With GGA-PBE, we obtain for SnSi<sub>2</sub>Ge<sub>3</sub> (#44) (+2.4% biaxial strain in the (001) plane) a strain energy E<sub>s</sub> of 9.720 meV/atom and a direction-averaged in-plane stress σ<sub>ip</sub> (positive for tension) of 2.532 GPa.